Calculated properties

ScInN₂ (space group Pmmn)
functional: DFT-LDA
harmonic mean of the directional hole effective masses: 0.563 m_e
Voigt–Reuss–Hill shear modulus: 120.7 GPa
Hill Young's modulus E_H: 303.6 GPa
frequency of the highest optical mode at Γ in the computed cell: 581.7 1/cm
Poisson's ratio ν_H in the Hill approximation: 0.257
polycrystalline longitudinal sound velocity: 7.413 km/s

ScHO₂ (space group Cmc2₁), two-dimensional structure, 1 layer
functional: GLLB-SC
harmonic mean of the directional hole effective masses: 0.820 m_e

2H-WSSe (space group P63mc), sheet, 3 layers
functional: DFT-LDA
remark: doubtful: the gap is so narrow that the bands may be inverted
harmonic mean of the directional hole effective masses: 1.020 m_e

Ga₃In₂P₅ (space group Cm)
functional: DFT (PBE)
harmonic mean of the directional hole effective masses: 0.169 m_e

SiGe₂S₆ (space group C2)
functional: DFT (PBEsol)
harmonic mean of the directional hole effective masses: 0.953 m_e
mixing energy relative to SiS₂ and GeS₂ in the P3221 structure: -1.650 meV per atom

GaMg₂AgSe₂S₂ (space group Pmn2₁)
functional: DFT (r2SCAN)
harmonic mean of the directional hole effective masses: 0.996 m_e
mixing energy relative to AgMg₂GaS₄ and AgMg₂GaSe₄ in the Pmn21 structure: 1.289 meV per atom

Mo₂WS₆ (space group Cm), two-dimensional structure, 2 layers
functional: DFT (PBE)
harmonic mean of the directional hole effective masses: 0.978 m_e

GeHfN₂O (space group Cm)
functional: DFT (PBE)
remark: doubtful
harmonic mean of the directional hole effective masses: 2.146 m_e

SnTi₂Sr₂BaO₉ (space group P3m1)
functional: DFT (PBE)
remark: doubtful
harmonic mean of the directional hole effective masses: 1.152 m_e

Pb₂SSe (space group Cm)
functional: DFT (r2SCAN)
remark: doubtful
harmonic mean of the directional hole effective masses: 0.389 m_e

Mg2SnSiN4 (space group I-4)
functional: PBE+D3
harmonic mean of the directional hole effective masses: 1.058 m_e

Lu4Ag2LiCuS8 (space group Cm)
functional: RPBE
harmonic mean of the directional hole effective masses: 0.790 m_e
mixing energy relative to Lu₂AgCuS₄ and Lu₂AgLiS₄ in the Pm structure: 2.170 meV per atom

BN (space group Fmm2), two-dimensional structure, 4 layers
functional: r²SCAN+rVV10
harmonic mean of the directional hole effective masses: 0.717 m_e

GaAl₅P₂As₃Sb (space group Cm)
functional: DFT (r2SCAN)
harmonic mean of the directional hole effective masses: 0.315 m_e
mixing energy relative to Ga₆P₂As₃Sb and Al₆P₂As₃Sb in the Cm structure: 9.715 meV per atom

Cd₃ZnGe₂Si₂O₁₂ (space group P1)
functional: mBJ
harmonic mean of the directional hole effective masses: 1.998 m_e

Al₄As₃P (space group P-43m)
functional: DFT (PBE)
harmonic mean of the directional hole effective masses: 0.255 m_e
Voigt–Reuss–Hill shear modulus: 41.58 GPa
Hill Young's modulus E_H: 104.4 GPa
elastic stiffness constant C11: 109.2 GPa
elastic stiffness constant C12: 51.98 GPa
elastic stiffness constant C44: 53.43 GPa

Y₃Na₃Se₂S₄ (space group P-1)
functional: DFT (PBEsol)
harmonic mean of the directional hole effective masses: 0.517 m_e
Voigt–Reuss–Hill shear modulus: 29.69 GPa
Hill Young's modulus E_H: 73.19 GPa
frequency of the highest optical mode at Γ in the computed cell: 262.3 1/cm
mixing energy relative to NaYS₂ and NaYSe₂ in the R-3m structure: 4.717 meV per atom
Poisson's ratio ν_H in the Hill approximation: 0.233

InGaAlAs3 (space group Imm2)
functional: WC
harmonic mean of the directional hole effective masses: 0.091 m_e

PbSn₃Cs₄Cl₁₂ (space group Im-3m)
functional: DFT (PBEsol)
harmonic mean of the directional hole effective masses: 0.090 m_e

SnGeSe₂ (space group P2₁/m)
functional: rev-vdW-DF2
harmonic mean of the directional hole effective masses: 0.242 m_e

Ba₂N₂C₂S₂ICl (space group Pm)
functional: GLLB-SC
remark: doubtful
harmonic mean of the directional hole effective masses: 1.990 m_e

3R-WS₂, two-dimensional structure, 1 layer
functional: r²SCAN+rVV10
harmonic mean of the directional hole effective masses: 0.407 m_e

CdI2-type SnSe₂
functional: PBE+D3(BJ)
harmonic mean of the directional hole effective masses: 0.507 m_e

spinel In₂MgO₄ (space group Fd-3m)
functional: DFT (PBEsol)
harmonic mean of the directional hole effective masses: 1.367 m_e
Voigt–Reuss–Hill shear modulus: 59.35 GPa
Hill Young's modulus E_H: 156.2 GPa
elastic stiffness constant C11: 201.2 GPa
elastic stiffness constant C12: 112.2 GPa
elastic stiffness constant C44: 71.94 GPa